Nb3Y11O24 (P1), (12-1)-oriented surface, 5 O termination above 4 O, from the bulk band edges by DFT (r2SCAN) → electron affinity χ 2.56 eV
NbV3O10 (P-4m2), (001) surface, ending in 2 O over 3 O, from the bulk band edges by hybrid DFT (HSE06) → electron affinity χ 5.78 eV
scheelite-type strontium molybdate (I4_1/a), (101)-oriented surface, O termination above O, Mo and O, from the bulk band edges by DFT (r2SCAN) → electron affinity χ 5.02 eV
Sr2NiP2O8 (P2_1/c), (100)-oriented surface, SrO termination above O, from the bulk band edges by r2SCAN+U → electron affinity χ 1.70 eV
LuNbO4 (P2/c), (001) surface, ending in O over O and LuNb, from the bulk band edges by DFT (r2SCAN) → electron affinity χ 3.96 eV
AlSr2GeP (P2_1/m), (10-1)-oriented surface, Ge termination above Sr, from the bulk band edges by hybrid DFT (HSE06) → electron affinity χ 2.56 eV
Cu2Ca3O4Cl2 (I4/mmm), (001)-oriented surface, Cl termination above Ca, from the bulk band edges by DFT (r2SCAN) → electron affinity χ 5.24 eV
ZnBeGe2As4 (I-4), (001)-oriented surface, a half-occupied layer of As termination above ZnGe, from the bulk band edges by hybrid DFT (HSE06) → electron affinity χ 4.03 eV